First-principles data

monoclinic ordered PtGe0.5Si0.5(010) slab [P21/m, #11], 3.6-Å-thick slab | PBE | density of states within about 0.2 eV of the Fermi level: 0.598 states/eV per atom
orthorhombic TiTaSi2 [Immm, #71] | PBE | density of states within about 0.2 eV of the Fermi level: 0.479 states/eV per atom | mean Fermi velocity: 5.422 10⁵ m/s
NaInTe2 [I4/mcm] | r2SCAN | mean electron mass: 0.25 electron masses
monoclinic CdZn2STe2 [Cm, #8], neutral tellurium vacancy (next to 2 Cd and 2 Zn), 36-site supercell, all Δμ = 0 relative to the elemental phases | LDA (remark: doubtful: it includes the strain energy of another functional's geometry) | defect formation energy: 2.62 eV
orthorhombic AlOCl [Pmmn, #59], sheet, 2-layer stack | PBEsol+D3 | electron affinity: 1.94 eV
TaWS4 [P-6m2], Bi substituting for Ta, 1 in 4 | r²SCAN+D3(BJ) | lattice constant a: 3.309 Å | lattice constant c: 12.33 Å | mean distance from the doped site to its 6 nearest neighbours: 2.656 Å | change in volume per atom: 4.205 %
tetragonal ordered Hf0.5Ti0.5C [P4/mmm, #123], tungsten atom occupying a titanium lattice site, 1 out of 8 | AM05 (remark: doubtful: it includes the strain energy of another functional's geometry) | substitution energy: 1.11 eV
monoclinic ordered ThSe0.5S2.5 [Pm, #6], sheet, 2-layer stack | rVV10 | calculated smallest direct gap: 1.761 eV
Ti4V4Mn4FeCo3 [I4mm] | SevenNet-0 (machine-learned potential) | energy of formation: -0.34 eV per atom
tetragonal MnFePtNi5 [P4/mmm, #123] | MACE-MPA-0 (machine-learned potential) | shear modulus (Hill average): 95.49 GPa | Young's modulus (Hill average): 246.9 GPa | elastic constant C11: 289.7 GPa | elastic constant C12: 153.4 GPa | elastic constant C13: 158.1 GPa | elastic constant C33: 269.1 GPa
orthorhombic YHf2Zr [Pmm2, #25], neutral hafnium vacancy (next to 6 Hf, 2 Y and 4 Zr), 32-site supercell, all Δμ = 0 relative to the elemental phases | PBE (remark: doubtful: it includes the strain energy of another functional's geometry) | defect formation energy: 2.73 eV
monoclinic VRu2IrO8 [Pm, #6] | LDA | energy of formation: -1.65 eV per atom
monoclinic Na5ReO6 [C2/m, #12] | r2SCAN (remark: doubtful) | mean electron mass: 1.68 electron masses
orthorhombic Ge5Si(010) slab [Imm2, #44], 6.1 Å film with H-terminated surfaces | PBE0@PBE | electron affinity: 2.64 eV
tetragonal TiTaRuCo(110) slab [P4mm, #99], 8.6-Å-thick slab | CHGNet 0.3.0 (machine-learned potential) | surface energy: 1.11 J/m²
rhombohedral ordered In0.2Ga0.8Sb(11-20) slab [R3m, #160], 8.8-Å-thick slab | RPBE | ionization potential: 4.35 eV
trigonal ordered MoS0.25Te1.75 [P3m1, #156], antimony atom occupying a molybdenum lattice site (site 2 of 4), 1 out of 12 | rev-vdW-DF2 | lattice constant a: 3.559 Å | lattice constant c: 27.36 Å | mean distance from the doped site to its 6 nearest neighbours: 2.861 Å | change in volume per atom: 2.979 %
hexagonal CdTe(10-10) slab, 12.1-Å-thick slab | LDA | electron affinity: 4.36 eV [observed: CdTe (cubic, F-43m): electron affinity 4.28 eV]
IrO2, (100) film, thickness ≈ 11 Å, Se substituted for the outermost O | PBE | work function: 4.94 eV
alpha-Zr [P63/mmc, #194] | PBEsol | lattice constant a: 3.183 Å | lattice constant c: 5.127 Å | density: 6.736 g/cm³ | mean distance to the nearest neighbour: 3.154 Å | shortest distance between two atoms: 3.154 Å [observed: a = 3.23, c = 5.15 Å (α, hcp, phase stable below 840 C), density 6.52 g/cm³ (hexagonal, single crystal, 298 K)]
hexagonal close-packed Al(10-10) slab, 19.7-Å-thick slab | PBEsol | surface energy: 0.95 J/m² [observed: Al (Fm-3m): mean surface energy 1.14 J/m² (at 23-32% of melting temperature, possibly oxidized surface, void annealing)]
hexagonal BiTeI [P63mc, #186], sheet, 1 ML | PBE+D3(BJ) | mean electron mass: 0.19 electron masses
tetragonal Cu15Al4 [P4/mmm, #123], lithium atom occupying a copper lattice site (site 5 of 6), 6.67% Li-doped | r2SCAN | density of states within about 0.4 eV of the Fermi level: 0.293 states/eV per atom
TiTa2Nb2N5 [C2/m], (100) surface, 13.9 Å film | PBE | calculated band gap: 0.00 eV
rhombohedral InScGaAlO6 [R3, #146] | PBE0 (remark: doubtful: it includes the strain energy of another functional's geometry) | energy of mixing from InGa2AlO6 and InSc2AlO6 in the R3 structure: 0.670 meV/atom
VWN2 [Pmm2], Ti substituting for V, 1 in 8 | AM05 | density of states within about 0.4 eV of the Fermi level: 0.404 states/eV per atom
FeB-type HfSi(100) slab [Pnma, #62], 13.8-Å-thick slab | PBE | work function: 2.76 eV
ZrSn2S6 [C2/m], sheet, 2 layers | PBE+D3(BJ) | mean distance to the nearest neighbour: 2.564 Å | height between the outermost atoms: 8.815 Å | mean spacing of the layers: 5.830 Å
Cd2AsPSe6, neutral selenium on the cadmium site (site 2 of 2) in a sheet, supercell of 30 atoms | HSE06@PBE | calculated widest gap near the Fermi level: 1.565 eV | calculated gap between filled and empty levels: 1.565 eV
Sr2AgO4 [I4/mmm] | PBE (remark: doubtful) | density of states within about 0.2 eV of the Fermi level: 0.167 states/eV per atom
rhombohedral BiSbTe3 [R3m, #160], sheet, 1 ML | HSE06 | calculated smallest direct gap: 1.382 eV
trigonal BaNa2S2 [P-3m1, #164], neutral sulfur vacancy, 30-site supercell, all Δμ = 0 relative to the elemental phases | PET-OMat-S (machine-learned potential) | defect formation energy: 4.27 eV